Calculated properties

α-cristobalite SiO2(101) with 4.9 single silanols per nm², Sb atom (in C2H6OSSb; bonded to O and S, and to O of the surface) of the adsorbed product of the step O-Sb(OEt)2* + H2S → O-Sb(OEt)(SH)* + EtOH (earlier: Sb(OEt)3 binds at O-H and loses OEt as EtOH), coverage 0.61 per nm²
functional: HSE06 ΔSCF on r²SCAN+rVV10 geometries
remark: its lab check passed, but had no case like this; its calibration, in a metal, may not carry over; the product may have lower forms; less sure, as electrons probably drifted into a level that the hole pulls down
core-level Sb 3d5/2 binding energy (from the vacuum level of the adsorbate-free surface, calibrated to one measured line): 536.34 eV